F_O defect in melt-quenched amorphous InGaZnO<sub>4</sub> (quench rate: 3 K/ps), at an O site originally bonded to Ga at 1.82 Å, Zn at 1.91 Å, In at 2.07 Å by r2SCAN meta-GGA (remark: a learned potential made the glass; not checked against measurements; one site in one model) → incorporation energy of ½F<sub>2</sub> into the O vacancy (initial charge 0, final charge +1, Fermi energy at the CBM, negative if exothermic) -4.28 eV, incorporation energy of ½F<sub>2</sub> into the O vacancy (initial charge +2, final charge +1, Fermi energy at the CBM, negative if exothermic) -5.42 eV